First-principles data

1. Eu<sub>2</sub>ZnP<sub>2</sub> [Cmc2<sub>1</sub>]: DFT (r2SCAN) Im ε<sub>inter</sub> at ħω = 3 eV 9.4, Im ε<sub>inter</sub> at ħω = 5 eV 10
2. Ni<sub>3</sub>PtAl<sub>4</sub> [P4/mmm]: DFT (r2SCAN) optical reflectivity R at 450 nm 50 %, optical reflectivity R at 550 nm 37 %, optical reflectivity R at 633 nm 36 %, optical reflectivity R at 650 nm 39 %
3. Ta<sub>4</sub>MoSe<sub>10</sub> [R3m]: r2SCAN+rVV10 mean atomic volume 21.9 Å³ per atom
4. Mg17CuZn11 [Cm]: DFT (r2SCAN) electric field gradient (EFG) V<sub>zz</sub> at copper nuclei -1.09 ×10²¹ V/m², asymmetry parameter of the electric field gradient at Cu 0.17, absolute value of eQV_zz/h at the copper nucleus 5.81 MHz, max. NQR freq. (Cu) 2.92 MHz
5. SnTe<sub>2</sub> [I-42d]: r2SCAN+rVV10 average Bader volume of Sn 25.8 Å³, average Bader volume of Te 43.4 Å³
6. Sr<sub>4</sub>SnSe<sub>5</sub> [I4]: hybrid DFT (HSE06) computed bandgap 2.48 eV
7. ZrRh<sub>2</sub>IrB [P4/mmm]: DFT (r2SCAN) N(E<sub>F</sub>) 0.030 per eV per atom
8. UO<sub>2</sub>(O<sub>2</sub>)·4H<sub>2</sub>O [C2/c]: r2SCAN+rVV10 C<sub>46</sub> -1.5 GPa